{"compound": "clean W(110)", "system": "reaction [C4H9O3P]H* + MoF6 → [C4H9O3P]MoF5* + HF at a full inhibitor layer of butylphosphonic acid (bound by BuPO3H2 → PC4H10O3* + ½ H2; 5.4 per nm²), less one molecule per cell,, 1.48 nm² slab cell, gas phase at 10 Pa", "method": "transition-state theory on r2SCAN+rVV10", "remark": "not checked against measurements; a higher saddle may lie on the way; an unconfirmed saddle; the reference layer relaxed to a lower form; with estimated vibrations", "Arrhenius activation energy of the reaction from the adsorbed state at 400 °C [eV]": 0.87, "log10 of the pre-exponential factor for the reaction from the adsorbed state in s⁻¹ at 400 °C": 13.2, "log10 of the surface reaction rate constant relative to the adsorbed state, k in s⁻¹, T = 400 °C": 6.7, "log10 of the reaction probability at 400 °C": 0.0}
{"compound": "clean Cu(111)", "system": "reaction Ru(PhEt)(Et-chd) → Ru(PhEt)* + Et-chd* (Ru(PhEt)(Et-chd) = (1-ethyl-1,4-cyclohexadiene)(ethylbenzene)ruthenium) at a full inhibitor layer of 3-hexyne (bound by hexyne → C6H9* + ½ H2; 2.7 per nm²), 1.48 nm² slab cell, gas phase at 10 Pa", "method": "transition-state theory on optB88-vdW//r2SCAN+rVV10", "remark": "not checked against measurements; a surface atom is drawn up, over an unknown barrier; from a constrained structure, not a true saddle; with estimated vibrations", "Arrhenius activation energy of the reaction from the adsorbed state at 250 °C [eV]": 3.39, "log10 of the surface reaction rate constant relative to the adsorbed state, k in s⁻¹, T = 250 °C": -16.8, "log10 of the reaction probability at 250 °C": -28.5}
{"compound": "a-HfO2 (6.7 OH/nm²)", "system": "reaction [C8H17O3P]* + HfCl4 → Cl* + [C8H17O3P]HfCl3* at a full inhibitor layer of octylphosphonic acid (bound by OctPO3H2 + OH* → PC8H17O3* + H* + H2O; 5.0 per nm²), 1.19 nm² slab cell, gas phase at 10 Pa", "method": "transition-state theory on ωB97M-V//r2SCAN+rVV10", "remark": "not checked against measurements; one patch of a glass that a learned potential made; the reference layer relaxed to a lower form; the top may be a constrained point on the way into the layer; with estimated vibrations", "Arrhenius activation energy of the reaction from the adsorbed state at 250 °C [eV]": 1.22, "log10 of the surface reaction rate constant relative to the adsorbed state, k in s⁻¹, T = 250 °C": -0.4, "decadic logarithm of the reverse reaction rate constant, k in s⁻¹, at 250 °C": 5.3, "log10 of the site-normalized forward reaction rate in s⁻¹ at 250 °C, treating the reaction as irreversible": -9.9}
{"compound": "bare TiN(100) surface", "system": "reaction C12H28NSi* + H2 → SiMe2(nOct)(NMe2) + H* at a full inhibitor layer of (dimethylamino)dimethyl(octyl)silane (bound by SiMe2(nOct)(NMe2) → SiC12H28N* + ½ H2; 1.1 per nm²), 1.78 nm² slab cell, gas phase at 10 Pa", "method": "transition-state theory on rev-vdW-DF2//r2SCAN+rVV10", "remark": "r2SCAN+rVV10 missed its lab check on layers' densities and losses; crowded by its periodic images; the reference surface relaxed to a lower form", "Arrhenius activation energy of the reaction from the adsorbed state at 250 °C [eV]": 0.60, "log10 of the surface reaction rate constant relative to the adsorbed state, k in s⁻¹, T = 250 °C": 5.9, "decadic logarithm of the reverse reaction rate constant, k in s⁻¹, at 250 °C": 3.3, "log10 of the reaction probability at 250 °C": -10.0}
{"compound": "clean Mo(110)", "system": "reaction Mo(CO)6 → Mo(CO)6* (between the inhibitors) at a full inhibitor layer of C6H6 (bound by C6H6 → C6H5* + ½ H2; 2.6 per nm²), 1.54 nm² slab cell, gas phase at 10 Pa", "method": "transition-state theory on optB88-vdW//r2SCAN+rVV10", "remark": "not checked against measurements; from a constrained structure, not a true saddle; the inhibitors move aside, over an unknown barrier; the top is only an upper limit; the top may be a constrained point on the way into the layer; with estimated vibrations", "Arrhenius activation energy of the reaction from the adsorbed state at 250 °C [eV]": 0.54, "log10 of the surface reaction rate constant relative to the adsorbed state, k in s⁻¹, T = 250 °C": 4.1, "decadic logarithm of the reverse reaction rate constant, k in s⁻¹, at 250 °C": -11.4, "log10 of the reaction probability at 250 °C": -7.4}
{"compound": "a-SiO2 (4.1 OH/nm²)", "system": "reaction [C6H5O3P]H* + MoO2Cl2 → [C6H5O3P]MoO2Cl* + HCl at a full inhibitor layer of phenylphosphonic acid (bound by PhPO3H2 + OH* → PC6H6O3* + H2O; 3.4 per nm²), 1.45 nm² slab cell, gas phase at 10 Pa", "method": "transition-state theory on rev-vdW-DF2//r2SCAN+rVV10", "remark": "not checked against measurements; one patch of a glass that a learned potential made; the slab has a lower form; with estimated vibrations", "Arrhenius activation energy of the reaction from the adsorbed state at 400 °C [eV]": 1.15, "log10 of the surface reaction rate constant relative to the adsorbed state, k in s⁻¹, T = 400 °C": 4.6, "log10 of the reaction probability at 400 °C": -7.2}
{"compound": "clean Ru(10-10)", "system": "reaction RuO4 → RuO3* + O*, 0.92 nm² slab cell, gas phase at 10 Pa", "method": "transition-state theory on rev-vdW-DF2//r2SCAN+rVV10", "remark": "this method missed its lab check on sticking probabilities; a bond of the adsorbed molecule is much longer than in the gas; a higher saddle may lie on the way; its electronic state is in doubt; other bonds change too; r2SCAN+rVV10's magnetism here may be an artefact", "Arrhenius activation energy of the reaction from the adsorbed state at 250 °C [eV]": 0.54, "log10 of the surface reaction rate constant relative to the adsorbed state, k in s⁻¹, T = 250 °C": 7.9, "log10 of the site-normalized forward reaction rate in s⁻¹ at 250 °C, treating the reaction as irreversible": 4.3}
{"compound": "a-Al2O3 (7.2 OH/nm²)", "system": "reaction O-H* + MoO2(acac)2 → O-MoO2(acac)* + Hacac (MoO2(acac)2 = bis(acetylacetonato)dioxomolybdenum) at a full inhibitor layer of acetylacetone (enol) (bound by Hacac + OH* → C5H7O2* + H2O; 3.6 per nm²), less one molecule per cell,, 1.11 nm² slab cell, gas phase at 10 Pa", "method": "transition-state theory on rev-vdW-DF2//r2SCAN+rVV10", "remark": "not checked against measurements; crowded by its periodic images; from a constrained structure, not a true saddle; one patch of a glass that a learned potential made; the inhibitors move aside, over an unknown barrier; the slab has a lower form; the top may be a constrained point on the way into the layer; with estimated vibrations", "Arrhenius activation energy of the reaction from the adsorbed state at 250 °C [eV]": 1.21, "log10 of the surface reaction rate constant relative to the adsorbed state, k in s⁻¹, T = 250 °C": -1.6}